First-principles data

Ba2SrAl3Si3H3 (R3) by optB88-vdW (remark: doubtful: it includes the strain energy of another functional's geometry) → mixing enthalpy with respect to P3m1 SrAlSiH and P3m1 BaAlSiH 3.858 meV/atom